DFT results

optB88-vdW predicts that Rh_Ir in cubic Cu3 Ir4 O12 [Im-3, no. 204] (1 in every 8 substituted) has a near-Fermi-level density of states (DOS, window half-width ≈ 0.4 eV) of 0.760 states/eV per atom and a max. atomic spin moment m_s of 0.004 μB.

DFT-LDA gives Se_O (site 2 of 4) in orthorhombic Ga2 Ge1 O5 [Pnnm, no. 58] (1 in every 20 substituted) (remark: doubtful: it includes the strain energy of another functional's geometry) a substitution energy E_sub of 4.3 eV.

GGA-PBEsol gives neutral Se_Sn (next to 4 S and 2 Se) in monoclinic S6 Se2 Sn3 V1 [Cm, no. 8] (pure-element reservoirs, 24-atom supercell) a defect formation enthalpy ΔH_f of 1.4 eV.

GGA-PBEsol predicts that rhombohedral Ga2 In3 P2 Sb3 [R3m, no. 160] has a G_H of 24.89 GPa, a VRH-averaged elastic modulus E of 64.42 GPa, an elastic constant C11 of 85.06 GPa, an elastic constant C12 of 36.48 GPa, an elastic constant C13 of 30.83 GPa and an elastic constant C33 of 104.0 GPa.

r2SCAN+D3(BJ) gives a sheet of monoclinic Cl6 Hg1 Ir1 [C2, no. 5] (1-layer) a cleavage energy of 0.2 J/m².

r2SCAN-L gives Zn_Cu in orthorhombic Cu1 Sc2 Si3 [Fmmm, no. 69] (1 in every 6 substituted) a near-Fermi-level density of states (DOS, window half-width ≈ 0.4 eV) of 0.334 states/eV per atom.

HSE gives the (100) facet of monoclinic Ba1 Bi1 Ge1 Pt2 [P2_1/m, no. 11] (film thickness 14.3 Å) a near-Fermi-level density of states (DOS, window half-width ≈ 0.2 eV) of 0.405 states/eV per atom.

r²SCAN predicts that orthorhombic Ga3 Pt4 Si1 Sr2 [C222, no. 21] has a near-Fermi-level density of states (DOS, window half-width ≈ 0.4 eV) of 0.415 states/eV per atom.

HSE gives the (100) facet of tetragonal Li1 O6 Ru1 Sr2 [I4/m, no. 87] (film thickness 10.9 Å) a net magnetic moment μ of 0.1 μ_B/atom.

rev-vdW-DF2 predicts that Lu_Nb in tetragonal Nb4 O5 [P4_2/nmc, no. 137] (1 in every 16 substituted) (remark: doubtful: it includes the strain energy of another functional's geometry) has a substitution energy E_sub of -1.3 eV.

HISS predicts that ε-TaN [P-62m, no. 189] has a near-Fermi-level density of states (DOS, window half-width ≈ 0.4 eV) of 0.065 states/eV per atom.

GGA-PBEsol gives the (0001) surface of Mg2In7 [P-31m] (21.9 Å film) (remark: doubtful: the k-mesh, or the interpolation on it, may be too coarse) an electron work function of 4.0 eV.

LAK predicts that a neutral C interstitial in SrMg2In9 [P4/mmm] (24-atom cell) has a near-Fermi-level density of states (DOS, window half-width ≈ 0.4 eV) of 0.369 states/eV per atom.

GGA-PBEsol predicts that neutral v_Li (site 2 of 2) in trigonal As1 Cu1 Li2 [P-3m1, no. 164] (pure-element reservoirs, 32-atom supercell) has a defect formation enthalpy ΔH_f of 0.9 eV.

GGA-PBEsol predicts that neutral v_Sr (6-fold site) in rhombohedral Sr4 Te3 [R-3m, no. 166] (supercell of 28 atoms, under strontium-rich conditions) has a defect formation enthalpy ΔH_f of 3.0 eV.

r²SCAN gives neutral v_H in monoclinic As1 Cs1 H1 [C2/m, no. 12] (54 atoms per supercell) an avg. 1NN radial relaxation around the defect (+ outward, − inward) of -0.161 angstrom and a maximum displacement of a host atom from its unrelaxed position of 0.176 angstrom.